DFT results

At the rev-vdW-DF2 level, SiH2I2 on Ni/Si-terminated NiSi(111) with 5.2 preadsorbed I atoms/nm² (in-plane cell area 1.16 nm²) (remark: it may split as it lands) shows an adsorbate I–Si bond length of 2.46 Å and an adsorbate Si–H bond length of 1.49 Å.